Computed values

Within transition-state theory on r2SCAN+rVV10, MoOF4 adsorbed on clean (0001) facet of Ru (A = 1.01 nm², P = 10 Pa) (remark: the adsorbed molecule has a nearly broken bond) is found to have a log10(θ) at adsorption-desorption equilibrium for the intact molecule, 250 °C, reactions ignored of 0.0. MoCl5 adsorbed on a full inhibitor layer of benzenethiol (bound by PhSH → C6H5S* + ½ H2; 2.8 per nm²) on TiN(100) (clean surface) (A = 1.78 nm², P = 10 Pa) was studied in transition-state theory on r2SCAN+rVV10 (remark: not checked against measurements; with estimated vibrations), where its log10(θ) at adsorption-desorption equilibrium for the intact molecule, 400 °C, reactions ignored equals 0.0.